Computed values

GaP (gallium(III) phosphide), interstitial H atom paired with O incorporated on the P sublattice, charge 0, C3v symmetry, local vibrational mode: the highest of 4, mainly a stretch of Ga-H
functional: r²SCAN
remark: the cell may be too small
harmonic frequency shift on replacing the defect's hydrogen with deuterium: -615.6 cm⁻¹
harmonic H/D frequency ratio with the defect's H replaced by D: 1.406

WC (tungsten monocarbide) [P$\bar{6}$m2], Cl bound to the W vacancy
functional: r²SCAN
remark: not checked against measurements; the small cell strains the interstitial, raising its energy
base-10 logarithm of the number of vacancies per host atom needed to bind half of the chlorine atoms at 100 °C: -89.8
base-10 logarithm of the number of vacancies per host atom needed to bind half of the chlorine atoms at 400 °C: -50.0
base-10 logarithm of the number of vacancies per host atom needed to bind half of the chlorine atoms at 800 °C: -31.4

Zr [P63/mmc], Fe migration by the interstitial mechanism
functional: r²SCAN
remark: not checked against measurements
dissolution energy of Fe at the rate-limiting saddle point (reference: bulk iron): 1.81 eV

amorphous oxide of In and Zn in the atomic ratio 1:2, Zn atom (bonded to 4 O at 1.95 to 2.01 Å), defect-free, melt-quenched sample 5
functional: HSE06 on r²SCAN geometries
remark: such values missed their lab check; a learned potential made the glass
⁶⁷Zn quadrupolar coupling constant C_Q: 7.4 MHz

clean Ru(0001) surface, band of the up-and-down vibration of H bonded to three Ru (one mode per cell) at the reacting site before the step Et* + H* → C2H6 (earlier: C2H6 dissociates at a bond to H), in-plane cell area of 1.0 nm²
functional: GGA-PBEsol
remark: not checked against measurements
IR intensity per cell with the field normal to the surface: 0.1 km/mol

bare MgO(100), C atom (bonded to 2 F and C) of intact adsorbed hexafluorobutadiene, coverage 0.71 per nm²
functional: r²SCAN on r²SCAN+rVV10 geometries
remark: at best metastable, as a reacted form is lower
ground-state Bader charge of C: 1.04 e

amorphous oxide of In and Ga in the atomic ratio 1:2, O atom (neighbours Ga at 1.88 Å (which has 4 O), Ga at 1.93 Å (4 O), In at 2.12 Å (6 O); 2.1 Å from the defect) at an O vacancy (charge +2; the missing O was bonded to 3 In and 1 Ga; nearest metals Ga at 2.3 Å, In at 2.3 Å, In at 2.4 Å, In at 2.7 Å and Ga at 2.9 Å)
functional: r²SCAN ΔSCF
remark: not checked against measurements; a learned potential made the glass; without the cell's charged background, about 0.2 eV higher per unit of positive charge
XPS chemical shift ΔE$_{b}$ of the O 1s level relative to its mean in the defect-free film: 0.60 eV

uncoated RuAl(110) substrate, ordered monolayer of the carboxylic acid C7HF5O2 (R-COOH → RCOO* + ½ H2, R = pentafluorophenyl), 2.66 × 10¹⁴ molecules/cm², 1 per cell
functional: rev-vdW-DF2
remark: this kind of calculation missed its lab check; r2SCAN+rVV10's magnetism here may be an artefact; such changes were mostly too negative
work function difference (coated minus uncoated): 0.26 eV

Si$_{3}$H$_{8}$(a) → SiH$_{3}$SiH$_{2}$SiH$_{2}$(a) + H(a) on Si-terminated t-WSi$_{2}$(112) predosed to a coverage of 14.5 F atoms/nm², in-plane cell area 1.24 nm²
functional: harmonic transition-state theory on optB88-vdW//rev-vdW-DF2
remark: the same calculation in rev-vdW-DF2 missed its lab check on clean surfaces' barriers; the surface itself rearranges; the layer rearranges into a lower form than its reference; the layer has a lower arrangement that the search missed; counts from the reactant's rearranged layer; the top may be too high, as its layer is in a higher form than the reactant's; may include a further rebuilding of the surface
log10(k$_{f}$/s⁻¹) at 200 °C: -6.0
log10(k$_{f}$/s⁻¹) at 300 °C: -2.8
log10(k$_{f}$/s⁻¹) at 400 °C: -0.6

monoclinic zirconium oxide [P2$_{1}$/c], Ru incorporated on the Zr sublattice, charge +2, spin 1, about C1 symmetry, nucleus: Zr with 7 O at 2.04 to 2.27 Å, 3.45 Å from the atom with the most spin
functional: r²SCAN on HSE06 geometries
remark: hardly checked against measurements for such a metal; the ground state is unsure; the isotropic part is numerically unsure by about 3 MHz; the isotropic part lacks core polarization; in a test radical the isotropic part was over 25% off the all-electron value
isotropic component of the ⁹¹Zr hyperfine tensor: -4.75 MHz

α-quartz SiO2(10-10) with 7.6 vicinal silanols per nm², etch step (*O)SiF3 + HF(g) → *OH + SiF4(g) (HF breaking the last Si-O back bond; once the site has reacted with 2 HF), 1.31 nm² cell
functional: RPBE//r²SCAN+rVV10
remark: r2SCAN+rVV10 missed its lab check on barriers
reaction barrier measured from the adsorbed initial state: 1.49 eV
saddle-point energy relative to the separated-reactant asymptote: 1.22 eV
transition-state energy relative to the adsorbed products: 1.59 eV

gaseous SiF2(NH2)2, name: diaminodifluorosilane
functional: G0W0@ωB97X-D3(BJ)//ωB97X-D3(BJ)
remark: not checked against measurements
binding energy of occupied level 11, counted from the highest, with levels of like energy grouped: 27.5 eV
binding energy of occupied level 12, counted from the highest, with levels of like energy grouped: 37.1 eV